monoclinic nickel iridium germanide (NiIr$_{2}$Ge$_{4}$) (C2/m) / r²SCAN / Ni 3d contribution to N(E$_{F}$) in states per eV per Ni atom: 0.29 / Ir 5d contribution to N(E$_{F}$) in states per eV per Ir atom: 0.34 / Ge 4s contribution to N(E$_{F}$) in states per eV per Ge atom: 0.032 / Ge 4p contribution to N(E$_{F}$) in states per eV per Ge atom: 0.25
Zn3Cr3O8 (R-3m) / r2SCAN+U / bulk modulus B$_{0}$: 192 GPa
triclinic CuSn(SO$_{4}$)$_{2}$ (P-1) / r²SCAN / average volume per atom: 11.9 Å³/atom
monoclinic C$_{8}$H$_{5}$F (P2$_{1}$/c) / r2SCAN+rVV10 / closest C–H contact distance: 1.07 Å / nearest-neighbour spacing d(C–C): 1.21 Å / closest C–F contact distance: 1.35 Å
Ca3La2Pt2 (C2/m) / r²SCAN / single-crystal elastic constant C46: -3.5 GPa
tetragonal Cu-Zn-In compound Cu$_{2}$ZnIn (P4/mmm) / r²SCAN / closest Cu–Zn contact distance: 2.53 Å / closest Cu–In contact distance: 2.80 Å
triclinic C$_{8}$H$_{8}$N$_{2}$O$_{2}$S$_{4}$Zn (P-1) / r2SCAN+rVV10 / V$_{zz}$ at the Zn nucleus: -6.50 ×10²¹ V/m² / Zn quadrupolar asymmetry parameter η$_{Q}$: 0.23 / absolute value of eQV_zz/h at the zinc nucleus: 19.2 MHz / highest ν$_{NQR}$(Zn): 5.69 MHz
monoclinic Mo$_{2}$Br$_{8}$Cl (C2/m) / r2SCAN+U+rVV10 / absolute value of eQV_zz/h at the chlorine nucleus: 40.1 MHz / highest ν$_{NQR}$(Cl): 20.1 MHz